Computed values

Crystal, Space group, System, Theory, Remark, Result
Nb3MoCN2, Immm, "(100)-oriented surface, 6.5-Å-thick slab", DFT-r2SCAN, -, mean distance to the nearest neighbour 2.095 Å; distance between the film's outermost nuclei 4.718 Å; shortest distance between two atoms 1.985 Å
Y4AgZn, P4/mmm, "(101)-oriented surface, 10.2-Å-thick slab", LDA (VWN), doubtful: it includes the strain energy of another functional's geometry, surface energy 1.38 J/m²
famatinite-type In0.25Ga0.75N, -, "(100)-oriented surface, 11.6-Å-thick slab", r²SCAN+rVV10, doubtful: it includes the strain energy of another functional's geometry, surface energy 2.56 J/m²
CaInAlS4, Cmcm, "In_{Al}^0 center, 28 atoms per supercell, pure elements as reference", DFT-HSE06, doubtful: it includes the strain energy of another functional's geometry, formation energy 1.50 eV
Fe9AlGa2, P-3m1, -, SevenNet-l3i5 (machine-learned potential), -, volume 12.2 Å³ per atom
EuCuOSe, P4/nmm, "Ce_{Eu} center, 1 out of 8", DFT-PBEsol, -, substitution energy -1.86 eV
Fe4Co4Ni5, I4/m, "V_{Co}^0 center, supercell of 26 atoms", DFT-HSE06, -, density of states within about 0.4 eV of the Fermi level 0.242 states/eV per atom; spin polarisation near the Fermi level -10.91 %; net spin moment of the cell 46.28 μB; largest spin moment on one atom 3.391 μB
Ni3N, P6322, "neutral N interstitial, 24-atom cell, N-rich", PET-OMat-S (machine-learned potential), -, formation energy 1.63 eV
Pd7AlGe2, I4/mmm, -, PET-MAD-S 1.6 (machine-learned potential), -, volume 15.6 Å³ per atom
HfTa2Si2, P4/mbm, -, DFT (LDA), -, density of states within about 0.4 eV of the Fermi level 0.307 states/eV per atom
La9Ru4In5, I4/mmm, "Ru_{i}^0 center, supercell of 36 atoms", DFT-HSE06, -, density of states within about 0.4 eV of the Fermi level 0.515 states/eV per atom
V4AgGaC2, P-6m2, "(11-20)-oriented surface, 4.3-Å-thick slab", DFT-PBEsol, -, work function 4.12 eV
Hf2B3, Cmcm, -, DFT-PBEsol, without LO-TO splitting, highest zone-center phonon 791 cm⁻¹
Sr3TiAl2O9, P-3m1, -, DFT-PBEsol, -, density of states within about 0.4 eV of the Fermi level 0.569 states/eV per atom
ordered Zr0.5Ti0.5Si2, Pmma, "(100)-oriented surface, 7.2-Å-thick slab", DFT-r2SCAN, -, mean distance to the nearest neighbour 2.480 Å; distance between the film's outermost nuclei 5.780 Å; shortest distance between two atoms 2.352 Å
Ti3AlC, R-3m, "In_{Al} center, 1 out of 7", DFT-PBEsol, -, density of states within about 0.4 eV of the Fermi level 0.671 states/eV per atom
tetragonal silver gallium sulfide, -, "Te_{Ag} center, 10% Te-doped", DFT-r2SCAN, -, net spin moment of the cell 1 μB; largest spin moment on one atom 0.374 μB
Nb4GeC2Sb, P-6m2, "Si_{Ge} center, 1 out of 4", mBEEF, doubtful: it includes the strain energy of another functional's geometry, substitution energy 0.15 eV
ordered Hg0.5Zn0.5Se0.5Te0.5, P-4m2, "Au_{Zn} center (next to 4 Se), 1 out of 8", HISS, -, computed widest gap near the Fermi level 0.520 eV; computed gap between filled and empty levels 0.000 eV; net spin moment of the cell 1 μB; largest spin moment on one atom 0.237 μB
barium metavanadate (BaV2O6), P21/c, "(010)-oriented surface, 7.9-Å-thick slab", DFT-PBEsol, -, computed smallest direct gap 2.521 eV
MgPdF6, R-3, -, DFT-r2SCAN, -, computed smallest direct gap 2.453 eV
MnCu2Zn6, C2/m, "(010)-oriented surface, 5.7-Å-thick slab", HSE12, not the ground state; doubtful: it includes the strain energy of another functional's geometry, surface energy 1.09 J/m²
lithium metatitanate (Li2TiO3), C2/c, "(010)-oriented surface, 8.6-Å-thick slab", WC, doubtful: it includes the strain energy of another functional's geometry, surface energy 2.22 J/m²
La8Ir3Te4Se, R-3m, "neutral Se-on-Ir antisite, 32-atom cell, from the pure elements", DFT-PBEsol, -, formation energy -3.04 eV